Computed values

When ordered Mg0.25Zn0.75S0.5Se0.5 (space group #5) is calculated with r2SCAN, the theoretical density is 4.194 g/cc, the mean NN distance is 2.384 Å, the a-axis length is 12.47 Å, the unit-cell parameter b is 5.597 Å, the c is 5.602 Å and the conventional unit cell angle β is 116.4 degrees. When NaAgCd4Ga2Se8 (space group #6) is calculated with HSE06, the theoretical density is 5.074 g/cc, the mean NN distance is 2.516 Å, the a-axis length is 6.970 Å, the unit-cell parameter b is 8.711 Å, the c is 7.286 Å and the conventional unit cell angle β is 90.28 degrees. We ran PBEsol on KP3 (space group #140) and found that its theoretical density is 1.890 g/cc, its mean NN distance is 2.332 Å, its a-axis length is 7.476 Å, its c is 8.302 Å and its average P-site bond length (first coordination sphere) is 1.967 Å. When ordered Cd0.25Hg0.75Te (space group #115) is calculated with r2SCAN, the theoretical density is 7.168 g/cc, the mean NN distance is 2.843 Å, the a-axis length is 4.652 Å, the c is 13.11 Å and the average distance from the Cd site to its 4 nearest neighbors is 2.840 Å. When AgIn2AlF6 (space group #225) is calculated with HSE06, the theoretical density is 5.024 g/cc, the mean NN distance is 2.131 Å, the a-axis length is 8.584 Å and the mean In–neighbor distance (12 nearest neighbors) is 3.053 Å. Experiment gives CaH2 (orthorhombic, Pnma) a density of 1.9 g/cm³ (calculated from unit cell). We ran r2SCAN on hexagonal calcium hydride (started as P63/mmc) and found that its theoretical density is 2.090 g/cc, its mean NN distance is 2.322 Å, its a-axis length is 3.806 Å, its c is 5.333 Å and its minimum distance from Ca to any other atom is 2.197 Å. When Au2PtIn (space group #139) is calculated with r2SCAN, the theoretical density is 16.58 g/cc, the mean NN distance is 2.820 Å, the a-axis length is 3.988 Å, the c is 8.865 Å and the average distance from the Au site to its 12 nearest neighbors is 2.927 Å. When RbMgN3O6 (space group #146) is calculated with r2SCAN, the theoretical density is 2.974 g/cc, the mean NN distance is 1.488 Å, the a-axis length is 7.375 Å, the c is 8.814 Å and the average distance from the Rb site to its 12 nearest neighbors is 3.021 Å. We ran r2SCAN on Pt3B (space group #182) and found that its theoretical density is 18.12 g/cc, its mean NN distance is 2.121 Å, its a-axis length is 5.070 Å, its c is 4.908 Å and its average distance from the Pt site to its 2 nearest neighbors is 2.121 Å. We ran r²SCAN+rVV10 on ZrTaSn2S4Se4 (space group C2/m) and found that its theoretical density is 5.677 g/cc, its mean NN distance is 2.594 Å, its a-axis length is 25.02 Å, its unit-cell parameter b is 3.643 Å, its c is 6.326 Å and its conventional unit cell angle β is 104.6 degrees. We ran r2SCAN on Tl2CdPbBr6 (space group #146) and found that its theoretical density is 5.660 g/cc, its mean NN distance is 2.915 Å, its a-axis length is 7.928 Å, its c is 19.53 Å and its average distance from the Cd site to its 6 nearest neighbors is 2.786 Å. We ran r2SCAN on CaScS2 (space group #194) and found that its theoretical density is 3.085 g/cc, its mean NN distance is 2.677 Å, its a-axis length is 3.777 Å, its c is 12.99 Å and its average distance from the Sc site to its 6 nearest neighbors is 2.631 Å.